At the a mean-field microkinetic model on rev-vdW-DF2 (worse than guessing on published processes) level, thermal ALD of Rh on Rh(111) from Rh(MeCp)(chd), then NH3, then H2 (doses: 10 Pa for 2 s then 100 Pa for 10 s then 100 Pa for 10 s, with 5 s purges, chd: 1,3-cyclohexadiene) (remark: this model missed its lab check; the model has no sink for the precursor's carbon, so any that stays limits growth; self-limited growth) shows a net Rh growth per cycle (400 °C) of 1.7 atoms/nm².
According to a mean-field microkinetic model on optB88-vdW//rev-vdW-DF2 (worse than guessing on published processes), thermal ALD of RhSi on Si-terminated MnP-type RhSi(011) (axes b < a < c) from Rh(acac)(CO)2, then SiH3CH3 (doses: 10 Pa for 2 s then 100 Pa for 10 s, with 5 s purges, acac: acetylacetonate) (remark: this model missed its lab check; growth from the precursor alone may be false; the precursor already loosens a ligand as it lands; the model has no sink for the precursor's carbon, so any that stays limits growth; self-limited growth, with solid SiO2 favoured; the cycles swing, perhaps falsely, and their mean is taken) has a net Rh growth per cycle (400 °C) of 0.63 atoms/nm² and a net Si growth per cycle (400 °C) of 0.84 atoms/nm².